Simulation summary

Task: estimate the DFT (r2SCAN) result for CaMg2Ge [P4/nmm].
Answer: Mg–Ge nearest-neighbor distance 2.75 angstrom and Ca–Ge nearest-neighbor distance 3.18 angstrom

Task: estimate the DFT (r2SCAN) result for K₂UTiS₆ [Cm, no. 8].
Answer: Ti–S nearest-neighbor distance 2.26 angstrom, U–S nearest-neighbor distance 2.48 angstrom and K–S nearest-neighbor distance 3.33 angstrom

Q: What does DFT (r2SCAN) give for K4(O2)3 [Cc]?
A: The O–O nearest-neighbor distance is 1.38 angstrom and the K–O nearest-neighbor distance is 2.66 angstrom.

Q: What does r2SCAN+rVV10 give for CuSO₄·H₂O [P1̄, no. 2]?
A: The H–O nearest-neighbor distance is 0.98 angstrom, the S–O nearest-neighbor distance is 1.46 angstrom and the Cu–O nearest-neighbor distance is 1.94 angstrom.

Task: estimate the DFT (r2SCAN) result for Na₃LiZr₂O₆ [C2/m, no. 12].
Answer: Zr–O nearest-neighbor distance 2.11 angstrom, Li–O nearest-neighbor distance 2.28 angstrom and Na–O nearest-neighbor distance 2.32 angstrom

Q: What does DFT (r2SCAN) give for YAu2Zn6 [P4/mmm]?
A: The Au–Zn nearest-neighbor distance is 2.64 angstrom, the Zn–Zn nearest-neighbor distance is 2.71 angstrom and the Y–Au nearest-neighbor distance is 3.08 angstrom.

Q: What does r2SCAN+U+rVV10 give for FeMoCl₆ [P3̄1c, no. 163]?
A: The Fe–Cl nearest-neighbor distance is 2.40 angstrom and the Mo–Cl nearest-neighbor distance is 2.46 angstrom.

Q: What does r2SCAN+rVV10 give for Ba₆RhN₂Cl₃ [C2/m, no. 12]?
A: The Ba–N nearest-neighbor distance is 2.78 angstrom, the Ba–Rh nearest-neighbor distance is 2.98 angstrom and the Ba–Cl nearest-neighbor distance is 3.22 angstrom.

Q: What does DFT (r2SCAN) give for TaZn₂Ga₄ [I4/mmm, no. 139]?
A: The Ta–Ga nearest-neighbor distance is 2.73 angstrom and the Zn–Ga nearest-neighbor distance is 2.73 angstrom.

Task: estimate the r2SCAN+U+rVV10 result for MoC₄O₄F₆ [P1̄, no. 2].
Answer: C–O nearest-neighbor distance 1.24 angstrom, C–F nearest-neighbor distance 1.32 angstrom and Mo–O nearest-neighbor distance 2.14 angstrom

Task: estimate the DFT (r2SCAN) result for Sc2TiB6 [P6/mmm].
Answer: B–B nearest-neighbor distance 1.76 angstrom, Ti–B nearest-neighbor distance 2.46 angstrom and Sc–B nearest-neighbor distance 2.49 angstrom

Q: What does DFT (r2SCAN) give for Y₄Pt₃Si [Pmm2, no. 25]?
A: The Pt–Si nearest-neighbor distance is 2.66 angstrom, the Pt–Pt nearest-neighbor distance is 2.82 angstrom and the Y–Pt nearest-neighbor distance is 2.91 angstrom.

Task: estimate the DFT (r2SCAN) result for Ag4SnSe5 [I4/m].
Answer: Ag–Se nearest-neighbor distance 2.68 angstrom and Sn–Se nearest-neighbor distance 2.68 angstrom

Task: estimate the r2SCAN+rVV10 result for ScIBr₃ [P1̄, no. 2].
Answer: Sc–Br nearest-neighbor distance 2.63 angstrom and I–I nearest-neighbor distance 2.69 angstrom

Task: estimate the r2SCAN+rVV10 result for Sc₄Bi₃ [I4̄3d, no. 220].
Answer: Sc–Bi nearest-neighbor distance 3.03 angstrom

Task: estimate the DFT (r2SCAN) result for Co₃Ni₂ [R3̄m, no. 166].
Answer: Co–Co nearest-neighbor distance 2.45 angstrom and Ni–Ni nearest-neighbor distance 2.46 angstrom

Q: What does r2SCAN+rVV10 give for C₁₁H₁₀O₃ [P2₁, no. 4]?
A: The C–H nearest-neighbor distance is 1.08 angstrom, the C–O nearest-neighbor distance is 1.21 angstrom and the C–C nearest-neighbor distance is 1.35 angstrom.

Task: estimate the DFT (r2SCAN) result for La₂In₅Sn [Pbam, no. 55].
Answer: La–Sn nearest-neighbor distance 3.31 angstrom and In–In nearest-neighbor distance 3.33 angstrom

Q: What does DFT (r2SCAN) give for Ta₂CrFe [Cmcm, no. 63]?
A: The Cr–Cr nearest-neighbor distance is 2.40 angstrom, the Cr–Fe nearest-neighbor distance is 2.43 angstrom and the Ta–Fe nearest-neighbor distance is 2.46 angstrom.

Task: estimate the r2SCAN+rVV10 result for Rb₃HgGe₂Br₉ [P3̄m1, no. 164].
Answer: Ge–Br nearest-neighbor distance 2.71 angstrom, Hg–Br nearest-neighbor distance 2.78 angstrom and Rb–Br nearest-neighbor distance 3.86 angstrom

Task: estimate the DFT (r2SCAN) result for Co2Ge3Se3 [R-3].
Answer: Co–Ge nearest-neighbor distance 2.30 angstrom and Co–Se nearest-neighbor distance 2.35 angstrom

Task: estimate the DFT (r2SCAN) result for Rb₃TlO₃ [P2₁/c, no. 14].
Answer: Tl–O nearest-neighbor distance 2.12 angstrom and Rb–O nearest-neighbor distance 2.70 angstrom

Q: What does r2SCAN+rVV10 give for TlAcCl [R-3m]?
A: The Tl–Tl nearest-neighbor distance is 3.01 angstrom and the Ac–Cl nearest-neighbor distance is 3.11 angstrom.

Task: estimate the DFT (r2SCAN) result for IrCu₅Al₆ [Immm, no. 71].
Answer: Cu–Al nearest-neighbor distance 2.54 angstrom and Ir–Al nearest-neighbor distance 2.58 angstrom